| formula | space group | case | theory | remark | result |
|---|---|---|---|---|---|
| bare Ru(0001) | - | inhibitor layer of butylamine (bound by BuNH2 → C4H10N* + ½ H2), 1.57 nm² cell, 0.6 molecules per nm² | r2SCAN+rVV10 | - | E_vac − EF 4.24 eV |
| an adlayer of Cp on Si-terminated TaSi2(10-12) | - | 2.04 nm² cell | rev-vdW-DF2 | - | WF at 0.5 per nm² 4.59 eV; mean atoms-in-molecules (Bader) net charge per adsorbate at 0.5 per square nanometre -0.65 e; WF at 1.0 per nm² 4.29 eV; mean atoms-in-molecules (Bader) net charge per adsorbate at 1.0 per square nanometre -0.67 e; WF at 1.5 per nm² 4.12 eV; mean atoms-in-molecules (Bader) net charge per adsorbate at 1.5 per square nanometre -0.82 e |
| SiH₃ adlayer on the Si-terminated (101̄1) surface of hexagonal MoSi₂ | - | simulation cell of 1.07 nm² in the surface plane | rev-vdW-DF2 | at best metastable in rev-vdW-DF2 | WF at 4.7 per nm² 4.42 eV; mean atoms-in-molecules (Bader) net charge per adsorbate at 4.7 per square nanometre -0.09 e; WF at 5.6 per nm² 4.22 eV; mean atoms-in-molecules (Bader) net charge per adsorbate at 5.6 per square nanometre 0.00 e; WF at 6.6 per nm² 4.31 eV; mean atoms-in-molecules (Bader) net charge per adsorbate at 6.6 per square nanometre -0.06 e |
| (CH₃)₃CN adlayer on the Si-terminated Mo₃Si(110) surface | - | simulation cell of 2.03 nm² in the surface plane | rev-vdW-DF2 | - | WF at 3.4 per nm² 3.52 eV; mean atoms-in-molecules (Bader) net charge per adsorbate at 3.4 per square nanometre -1.20 e; WF at 3.9 per nm² 3.44 eV; mean atoms-in-molecules (Bader) net charge per adsorbate at 3.9 per square nanometre -1.18 e |
| initially bare RuAl(110), after adsorbing 12.0 I per nm² | - | 1.00 nm² cell | rev-vdW-DF2//r2SCAN+rVV10 | a rebuilt layer, which a real surface needn't reach; r2SCAN+rVV10 missed its lab check on level shifts; r2SCAN+rVV10's magnetism here may be an artefact | φ 5.56 eV; ΔΦ relative to the unmodified surface 0.63 eV |
| adlayer of PhMe on Mo(110) | - | simulation cell of 1.75 nm² in the surface plane | rev-vdW-DF2 | - | WF at 2.3 per nm² 3.49 eV; mean atoms-in-molecules (Bader) net charge per adsorbate at 2.3 per square nanometre -1.09 e |
| an adlayer of SiH3 on Ni-terminated δ-Ni2Si(100) (axes b < a < c) | - | 1.05 nm² cell | rev-vdW-DF2 | - | WF at 7.6 per nm² 5.16 eV; mean atoms-in-molecules (Bader) net charge per adsorbate at 7.6 per square nanometre 0.20 e |
| an adlayer of Cp on Si-terminated C54-TiSi2(111) | - | 1.82 nm² cell | rev-vdW-DF2 | - | WF at 0.6 per nm² 4.46 eV; mean atoms-in-molecules (Bader) net charge per adsorbate at 0.6 per square nanometre -0.55 e; WF at 1.1 per nm² 4.33 eV; mean atoms-in-molecules (Bader) net charge per adsorbate at 1.1 per square nanometre -0.55 e; WF at 2.2 per nm² 4.20 eV; mean atoms-in-molecules (Bader) net charge per adsorbate at 2.2 per square nanometre -0.57 e |
| cobalt monosilicide | P2₁3, cubic | unsupported nanowire of diameter 0.43 nm with its axis along [100], made, 6 atoms per unit cell, composition Co₃Si₃ | RPBE on rescaled r2SCAN geometries | this method missed its lab check on elements' work functions; partly reconstructed from the ideal cut | WF 4.51 eV |
| adlayer of Cp on Al-terminated θ-CuAl2(001) | - | simulation cell of 1.46 nm² in the surface plane | rev-vdW-DF2 | - | WF at 0.7 per nm² 3.90 eV; mean atoms-in-molecules (Bader) net charge per adsorbate at 0.7 per square nanometre -0.69 e; WF at 1.4 per nm² 3.95 eV; mean atoms-in-molecules (Bader) net charge per adsorbate at 1.4 per square nanometre -1.25 e; WF at 2.1 per nm² 4.05 eV; mean atoms-in-molecules (Bader) net charge per adsorbate at 2.1 per square nanometre -1.46 e |
| pseudomorphic Cu overlayer on Nb(110) | - | 2 atomic layers | r2SCAN+rVV10 | - | work function (WF) 4.38 eV; d_min(first layer–Nb_sub) 2.64 angstrom; atoms-in-molecules (AIM) charge per atom of the first layer -0.30 e; size of the outermost atomic layer's Hirshfeld spin moment, per atom 0.00 Bohr magnetons; top-layer d-band centroid relative to the Fermi energy -2.17 eV |
| copper | Fm3̄m, cubic | free-standing (111) nanofilm (thickness 0.21 nm), 1 monolayer | PBEsol on rescaled r2SCAN geometries | this method missed its lab check on elements' work functions | WF 4.98 eV |
| one Sc atom on defect-free freestanding single-layer 1H-NbS₂ | - | as-landed position, N_sheet = 48 with PBC | rev-vdW-DF2 | - | adatom-side work function 5.06 eV |
| adlayer of acac on Ru/Si-terminated CsCl-type RuSi(110) | - | 1.7 nm² cell, acac: acetylacetonate | rev-vdW-DF2 | the surface itself rearranges; a forced packing, past saturation | WF at 4.7 per nm² 4.57 eV; mean atoms-in-molecules (Bader) net charge per adsorbate at 4.7 per square nanometre -1.07 e |
| Cl adsorbed on clean TiN(100), coverage 11.2 nm⁻² | - | lateral cell area of 0.71 nm² | rev-vdW-DF2//r2SCAN+rVV10 | a rebuilt layer, which a real surface needn't reach | φ 6.18 eV; ΔΦ relative to the unmodified surface 2.99 eV |
| clean Pt(111) surface after uptake of 7.5 H atoms/nm² | - | lateral cell area of 0.80 nm² | r2SCAN+rVV10 | r2SCAN+rVV10's magnetism here may be an artefact; this method missed its lab check on level shifts | φ 5.54 eV; ΔΦ relative to the unmodified surface -0.26 eV |
| platinum monosilicide | Pnma, orthorhombic | unsupported nanowire of diameter 1.03 nm with its axis along [010], made, 20 atoms per unit cell, composition Pt₁₀Si₁₀ | PBEsol on rescaled r2SCAN geometries | this method missed its lab check on elements' work functions | WF 4.86 eV |
| pseudomorphic Al on Rh(100) | - | 1 monolayer | r2SCAN+rVV10 | - | work function (WF) 4.63 eV; d_min(first layer–Rh_sub) 2.52 angstrom; atoms-in-molecules (AIM) charge per atom of the first layer 1.47 e; size of the outermost atomic layer's Hirshfeld spin moment, per atom 0.00 Bohr magnetons |
| an adlayer of atomic Br on Si-terminated TiSi(210) (axes b < c < a) | - | 0.97 nm² cell | rev-vdW-DF2 | - | WF at 6.2 per nm² 5.24 eV; mean atoms-in-molecules (Bader) net charge per adsorbate at 6.2 per square nanometre -0.52 e; WF at 7.2 per nm² 5.35 eV; mean atoms-in-molecules (Bader) net charge per adsorbate at 7.2 per square nanometre -0.51 e; WF at 8.2 per nm² 5.12 eV; mean atoms-in-molecules (Bader) net charge per adsorbate at 8.2 per square nanometre -0.50 e |
| NiSi | Pnma | free-standing 0.77 nm diameter [100] nanowire, 20 atoms per repeat, as Ni10Si10 | PBEsol on rescaled r2SCAN geometries | this method missed its lab check on elements' work functions; partly reconstructed from the ideal cut | WF 4.55 eV |
| Ir(111) + adatom | - | lateral cell area of 1.59 nm² | r2SCAN+rVV10 | - | φ 5.13 eV |
| an adlayer of CHC on Al-terminated γ-TiAl(110) | - | 1.37 nm² cell | rev-vdW-DF2 | - | WF at 5.8 per nm² 3.76 eV; mean atoms-in-molecules (Bader) net charge per adsorbate at 5.8 per square nanometre -2.66 e; WF at 7.3 per nm² 3.50 eV |
| pseudomorphic Ta overlayer on Au(100) | - | 2 atomic layers | r2SCAN+rVV10 | - | work function (WF) 4.99 eV; d_min(first layer–Au_sub) 2.88 angstrom; atoms-in-molecules (AIM) charge per atom of the first layer 0.64 e; size of the outermost atomic layer's Hirshfeld spin moment, per atom 0.00 Bohr magnetons; top-layer d-band centroid relative to the Fermi energy 1.00 eV |
| clean Ag(100) surface after uptake of 3.0 Br atoms/nm² | - | lateral cell area of 1.33 nm² | RPBE//r2SCAN+rVV10 | r2SCAN+rVV10 missed its lab check on level shifts | φ 4.80 eV; ΔΦ relative to the unmodified surface 0.75 eV |
| an adlayer of atomic F on Si-terminated IrSi(011) (axes b < a < c) | - | 1.57 nm² cell | rev-vdW-DF2 | the surface itself rearranges; at best metastable in rev-vdW-DF2; may be far too high, as forms that rebuild the surface were set aside | WF at 12.7 per nm² 6.92 eV; mean atoms-in-molecules (Bader) net charge per adsorbate at 12.7 per square nanometre -0.82 e |
| gold | Fm3̄m, cubic | unsupported nanowire of diameter 1.33 nm with its axis along [110], made, 23 atoms per period | PBEsol on rescaled r2SCAN geometries | this method missed its lab check on elements' work functions | WF 5.21 eV |
| scandium trialuminide | Pm3̄m, cubic | free-standing (100) nanofilm (thickness 1.02 nm), 5 atomic layers thick, Al-terminated top and bottom, top side covered with 6 ordered F adatoms per nm² | r²SCAN | this method missed its lab check on elements' work functions | electron work function W, mean of the top and bottom sides 4.21 eV |
| one Ag atom on suspended single-layer 1T-TiS₂ with a closest-spaced pair of V_S, one per face | - | as-landed position, N_sheet = 46 with PBC | r2SCAN+rVV10 | - | adatom-side work function 5.44 eV |
| CHC adlayer on the Si-terminated Mo₅Si₃(110) surface | - | simulation cell of 1.01 nm² in the surface plane | rev-vdW-DF2 | - | WF at 1.0 per nm² 4.71 eV; mean atoms-in-molecules (Bader) net charge per adsorbate at 1.0 per square nanometre -1.29 e; WF at 3.0 per nm² 4.36 eV; mean atoms-in-molecules (Bader) net charge per adsorbate at 3.0 per square nanometre -1.11 e; WF at 4.0 per nm² 4.18 eV; mean atoms-in-molecules (Bader) net charge per adsorbate at 4.0 per square nanometre -1.18 e |
| one Fe atom on free-standing monolayer 1T-TiS2 with one S vacancy in the upper face | - | where it lands from above, in a periodic sheet of 47 atoms | r2SCAN+rVV10 | - | adatom-side work function 5.47 eV |
| adlayer of tmeda on Co/Si-terminated CoSi2(110) | - | 1.21 nm² cell, tmeda: tetramethylethylenediamine | rev-vdW-DF2 | - | WF at 0.8 per nm² 3.61 eV; mean atoms-in-molecules (Bader) net charge per adsorbate at 0.8 per square nanometre 0.10 e; WF at 1.6 per nm² 2.88 eV; mean atoms-in-molecules (Bader) net charge per adsorbate at 1.6 per square nanometre 0.02 e; WF at 2.5 per nm² 3.02 eV; mean atoms-in-molecules (Bader) net charge per adsorbate at 2.5 per square nanometre 0.00 e |
| pseudomorphic Al overlayer on Nb(110) | - | 2 atomic layers | r2SCAN+rVV10 | - | work function (WF) 4.40 eV; d_min(first layer–Nb_sub) 2.78 angstrom; atoms-in-molecules (AIM) charge per atom of the first layer -0.10 e; size of the outermost atomic layer's Hirshfeld spin moment, per atom 0.00 Bohr magnetons |